cubic Laves phase Co₂Ti by MS0 → density of states within about 0.4 eV of the Fermi level 1.256 states/eV per atom
ZnHg₆CdS₈ (P-42m, No. 111), neutral Zn antisite on the Hg site (ZnHg) (site 3 of 3), 32-atom supercell, referenced to the pure elements by HSE06 hybrid DFT (remark: doubtful: it includes the strain energy of another functional's geometry) → formation energy -1.3 eV
GaAlHg₄Cu₁₀ (Cmmm, No. 65) by PET-OMAD-S (machine-learned potential) → formation energy 0.0 eV per atom
CoIr₂Mo (I4/mmm, No. 139), (100) surface, 3.8-Å-thick slab by r2SCAN meta-GGA → surface energy 3.1 J/m²
AgPdSc (I4mm, No. 107), (110) surface, 9.7-Å-thick slab by DFT (PBEsol) → surface energy 1.3 J/m²
ZnPdMgSr (R3m, No. 160), substitutional K on the Sr site (KSr), 1-in-13 replacement by HSE06 hybrid DFT → substitution energy 1.2 eV
Ga₂InHg₃Te₃I₃ (P31m, No. 157) by rVV10 → electron effective mass 0.13 electron masses
TaRh5Ga4 (P4/mmm), (110) surface, 4.1 Å film by r2SCAN meta-GGA → calculated band gap 0.0 eV
Fe3Pt4Ni2 (C2/m), (100) surface, 3.9 Å film by DFT (PBEsol) → work function 4.7 eV
AuLa₄Br₅ (C2/m, No. 12) by r2SCAN meta-GGA → volume 35 Å³ per atom
SiTe (P-3m1) by HSE06 hybrid DFT → calculated band gap 0.0 eV; vs experimental value: SiTe (amorphous): optical gap 1.24 eV (mobility edge to mobility edge transition, pump-probe reflectivity)
Nb₆TaC₂N₅ (P-6m2, No. 187), substitutional Pb on the Nb site (PbNb) (site 1 of 3), Pb doping level: 5.56% by DFT (PBEsol) → density of states within about 0.4 eV of the Fermi level 0.379 states/eV per atom
Ga₃BNAs₃ (Cm, No. 8), (010) surface, 9.1-Å-thick slab by r²SCAN+rVV10 (remark: doubtful: it includes the strain energy of another functional's geometry) → surface energy 0.4 J/m²
Ni₇Fe₂ (P-31m, No. 162), (0001) surface, 18.1-Å-thick slab by optB88-vdW → work function 4.8 eV
Sn₂CuLa₈ (P-1, No. 2), (010) surface, 19.3-Å-thick slab by DFT (PBEsol) → density of states within about 0.2 eV of the Fermi level 1.091 states/eV per atom
Zr5ZnSb3 (P63/mcm) by rMS-RPBEl → density of states within about 0.4 eV of the Fermi level 0.505 states/eV per atom
MnRh3Ga2 (P-3m1), (11-20) surface, 4.2 Å film by r2SCAN meta-GGA → work function 4.7 eV
BiLa₂S (R-3m, No. 166) by DFT-LDA → density of states within about 0.2 eV of the Fermi level 0.522 states/eV per atom, mean Fermi velocity 4.336 10⁵ m/s
La₅Se₄S (I4/mmm, No. 139), (110) surface, 9.0-Å-thick slab by mBEEF (remark: doubtful: it includes the strain energy of another functional's geometry) → surface energy 0.4 J/m²
V₃Ti₃C₅N (P4/mmm, No. 123), neutral vacancy on the C sublattice (v_{C}) (site 1 of 3), 48-atom supercell by HSE06 hybrid DFT → largest spin moment on one atom 1.211 μB
SnGeSTe (Pm, No. 6), isolated sheet, 1 ML by r2SCAN meta-GGA (remark: doubtful) → electron affinity 4.2 eV
PdTi₅ (Cmmm, No. 65), substitutional W on the Ti site (WTi) (site 2 of 3), 1-in-20 replacement by r²SCAN+SOC → density of states within about 0.4 eV of the Fermi level 1.269 states/eV per atom
CuSc₂Ge₂ (C2/m, No. 12) by MACE-MPA-0 (machine-learned potential) → lowest optical phonon at the zone centre (negative if imaginary) 75.08 cm⁻¹
AlGa₂Fe₆ (C2/m, No. 12) by HISS (remark: doubtful: the cells may be in different spin or electronic states, so their differences needn't come from the stated change) → density of states within about 0.4 eV of the Fermi level 0.243 states/eV per atom, spin polarisation near the Fermi level -21.79 %, largest spin moment on one atom 2.959 μB